Computed values

Crystal & Case & Functional & Remark & Arrhenius E$_{a}$ for molecular desorption at 400 °C [eV] & Decadic logarithm of the molecular desorption rate constant in s⁻¹ at 250 °C & Decadic logarithm of the molecular desorption rate constant in s⁻¹ at 400 °C & Decadic logarithm of the molecular desorption rate constant in s⁻¹ at 550 °C \\
\hline
amorphous SiO2 with 4.1 OH per nm² & MoCl5 adsorbed on a full inhibitor layer of (3-aminopropyl)triethoxysilane (bound by APTES + H* → SiC7H18NO2* + C2H6O; 1.4 per nm²), 1.45 nm² cell & transition-state theory on HSE06-D3(BJ)//r²SCAN+rVV10 & not checked against measurements; one patch of a glass that a learned potential made; the slab has a lower form; with estimated vibrations & 0.67 & 10.1 & 11.6 & 12.5 \\